Formula	Space group	System	Method	Remark	Result
monoclinic hafnia	-	yttrium-on-hafnium substitution neighboring a titanium-on-hafnium substitution, charge 0, spin 1/2, about C1 symmetry, nucleus: O with 3 Hf at 2.16 to 2.19 Å and 1 O at 2.26 Å, with the most spin	DD-PBE0 on HSE06 geometries	a lower, rearranged state exists	¹⁷O A<sub>iso</sub> -53.9 MHz; anisotropic ¹⁷O hyperfine coupling constant b (A∥ = a + 2b) -103 MHz; ¹⁷O quadrupole coupling constant -10.5 MHz; site spin magnetisation (Voronoi-cell integration) 0.648 electrons
α-Al2O3	R-3c	interstitial Rh, charge +2, spin 1/2, about Ci symmetry, nucleus: O with 4 Al at 1.88 to 2.08 Å and 1 Rh at 2.16 Å, 2.16 Å from the atom with the most spin, mean of 2 alike	r²SCAN on HSE06 geometries	in a test radical the isotropic part was over 25% off the all-electron value	¹⁷O A<sub>iso</sub> -91.1 MHz; anisotropic ¹⁷O hyperfine coupling constant b (A∥ = a + 2b) -21.6 MHz